Calculated properties

c-silicon, pair made of a substitutional In dopant and a substitutional Zn dopant, charge 0, spin 1/2, about Cs symmetry, nucleus: Si with 1 Zn at 2.32 Å and 3 Si at 2.33 to 2.36 Å, 4.07 Å from the atom with the most spin | PBEsol on HSE06 geometries (remark: the cell is far too small for this state) | net spin on the atom (in its Voronoi cell) 0.005 electrons